r2SCAN meta-GGA predicts that RbC8 (Fddd) has a ΔH_f of -0.06 eV/atom. Measurements on RbC8 (Fddd) find a formation enthalpy of -11.6 kcal/mol, or -0.0559 eV/atom (298 K).
r2SCAN meta-GGA gives BaEuFe2O5 (P4/mmm) a ΔH_f of -2.42 eV/atom.
r2SCAN meta-GGA predicts that Ca2HfZrO6 (P42/n) has a ΔH_f of -3.59 eV/atom.
r2SCAN meta-GGA gives CsCl-type YAl a ΔH_f of -0.44 eV/atom.
r²SCAN+rVV10 gives Lu6CuSn2 (P-62m) a ΔH_f of -0.48 eV/atom.
r2SCAN meta-GGA gives Pd4InSn (Pmc21) a ΔH_f of -0.56 eV/atom.
r2SCAN meta-GGA predicts that ZnSbP (P41212) has a ΔH_f of -0.16 eV/atom.
r2SCAN meta-GGA gives Ti6Ga3N2 (P63/mcm) a ΔH_f of -0.99 eV/atom.